DFT results

When Cu substituting for Mo at the coincidence interface of tetragonal MoSi2(110) with Ti-terminated TiN(111) (one solute atom per 0.71 nm², matched at 4:9 surface cells, rotated by 0.1°, TiN strained by 0.9% and 0.6%) is calculated with RPBE (remark: the same calculation in r2SCAN missed its lab check; an idealized interface, with no sites tried inside the TiN; the conductor would break within itself first), the Rice-Wang change in cleavage work per impurity atom (negative when embrittling), impurity left on the MoSi₂ side of the cleaved interface is -0.68 eV. When an O vacancy holding one H (charge 0; as H on metal; the missing O was bonded to 2 In and 2 Zn; nearest metals In at 2.0 Å, Zn at 2.0 Å, In at 2.2 Å, Zn at 2.7 Å and Ga at 3.6 Å) in amorphous oxide with a metal composition of In:Ga:Zn = 5:1:6 is calculated with r2SCAN meta-GGA (remark: not checked against measurements; a learned potential made the glass; this form is never the stable one in HSE06), the standard deviation of the complete electron paramagnetic resonance line shape from hyperfine coupling to indium, gallium and hydrogen nuclei is 478.1 mT, the rms width of the whole ESR spectrum from In, Ga and H hyperfine coupling with the dominant nucleus omitted is 14.3 mT and the participation ratio (PR) of the spin density as a fraction of a roughly 160-atom cell is 0.031. We ran B2GP-PLYP-D3(BJ)//ωB97X-D3(BJ) on the gas-phase dissociative electron attachment e⁻ + SiMe2(SH) → SiMe(SH) + CH3⁻ (remark: not checked against measurements) and found that its reaction threshold energy from thermochemistry at 0 K is 2.26 eV. When RhCl adsorbed on Al/Rh-terminated RhAl(110) is calculated with RPBE//rev-vdW-DF2 (remark: the same calculation in rev-vdW-DF2 missed its lab check), the formation energy relative to Rh(s), HCl(g) and H₂(g) is 0.03 eV. When an isolated neutral V–I atom pair (lowest state found, φ defined by V(r) = (Z_1Z_2e²/4πε_0r)φ(r)) is calculated with scalar-relativistic r2SCAN (remark: not checked against measurements; r2SCAN's free V atom has a configuration that isn't the lowest in CCSD(T)), the interatomic screening function at 1 Å separation is 0.0101, the interatomic screening function at 1.1 Å separation is 0.00730, the interatomic screening function at 1.2 Å separation is 0.00527, the interatomic screening function at 1.3 Å separation is 0.00381, the interatomic screening function at 1.4 Å separation is 0.00275 and the interatomic screening function at 1.5 Å separation is 0.00193. When an O atom (in CHO2; bonded to C, and to Si of the surface) of reacted HCOOH (split into CHO2 (on Si) and H (on O)) on dehydrated amorphous SiO₂ with strained, exposed Si sites and 1.4 free OH/nm² (at a coverage of 0.69/nm²) is calculated with PBEsol ΔSCF on r2SCAN+rVV10 geometries (remark: not checked against measurements; one small patch, and a learned potential made the glass; the surface is metastable, as it has a lower form; other products may be lower), the O 1s binding energy minus that of O bonded to C in gaseous HCOOH is 0.72 eV. We ran r2SCAN+rVV10 on polar orthorhombic (Pca21) HfO2 with Gd on 6.25% of the cation sites, Sc on 6.25% of the cation sites and compensating vacancies on 3.12% of the O sites (stress-free, one quasi-random Hf28Gd2Sc2O62 cell) and found that its density is 9.884 g cm⁻³ and its effective polar vibrational mode frequency is 302 cm-1. We ran DFT (PBEsol) on wurtzite Al0.75Sc0.25N with B on 8.33% of the cation sites ((0001) film at -3% biaxial strain, one quasi-random Al32Sc12B4N48 cell, uniform polarization reversal through the layered hexagonal structure) and found that its Ps along c (ΔP/2) is 136.3 μC/cm2. We ran ωB97M-V//ωB97X-D3(BJ) on the gas-phase dissociation PtBr2(CO)⁺ → PtBr(CO) + Br⁺ (remark: not checked against measurements; includes a large, rough spin-orbit shift) and found that its D(0 K) is 4.14 eV. We ran LAK on AgCa₂Si₃ in Fmmm, No. 69 (r2SCAN-optimized geometry with lattice parameters a < b < c) and found that its vF (Fermi-surface average) is 5.14 ×10⁵ m/s. We ran ωB97X-D3(BJ) on the transition state for the gas-phase protolysis reaction WCl₅ + HI → WCl₄I + HCl (doublet-state reaction) and found that its unsigned imaginary frequency νi is 613 cm-1, its sum of Hirshfeld atomic charges Σq over the fragment from reactant 1 is -0.08 e and its net spin population on the first reactant fragment is 0.98. When the edge dislocation with b ∥ ⟨100⟩ in niobium in Im3̄m, No. 229 (dislocation with b = ⟨100⟩ lying along ⟨011⟩ in the (011) slip plane, periodic dipole model, 21 Å between cores) is calculated with r2SCAN on PBEsol geometries (remark: not checked against measurements), the dislocation line energy (core + elastic) is 1.168 eV/Å. We ran harmonic transition-state theory on optB88-vdW//rev-vdW-DF2 on the H-transfer step from adsorbed CH₃CH₂CH₃ to the Ru(101̄1) surface, CH₃CH₂CH₃* → CH₃CH₂CH₂* + H* (remark: the same calculation in rev-vdW-DF2 missed its lab check on barriers) and found that its log10 k_fwd (s⁻¹) at 200 °C is 6.6, its log10 k_fwd (s⁻¹) at 300 °C is 7.5, its log10 k_fwd (s⁻¹) at 400 °C is 8.2, its log10 of the backward rate constant in site⁻¹ s⁻¹ at 300 °C and unit coverages is 5.0 and its log10 of the reactive sticking probability at 300 °C is -3.3. We ran r2SCAN+rVV10 on H2 adsorbed on Mo(110), with half a layer of O in threefold hollows (2×1) (coverage 0.89 per nm², intact) (remark: not checked against measurements) and found that its adsorption energy E_ads (negative = exothermic) is -0.11 eV. We ran rev-vdW-DF2 on the band of the N-H stretch of hydrogen-bonded NH bonded to two Si (9 modes per cell) on β-Si₃N₄(0001) (OH: 6.0 nm⁻², NH: 6.0 nm⁻²) (1.5 nm² per periodic cell) and found that its avg. bond length (stretching bonds) is 1.032 Å. When F at the coincidence interface of Mo(110) with Ti-terminated TiN(111) (one solute atom per 0.98 nm², matched at 14:13 surface cells, rotated by 0.8°, TiN strained by 0.2% and -2.7%) is calculated with r2SCAN meta-GGA (remark: not checked against measurements; an idealized interface, with no sites tried inside the TiN), the free-surface segregation energy of a substitutional solute in bulk molybdenum, segregated to the TiN fracture surface (negative if bound) is -6.55 eV.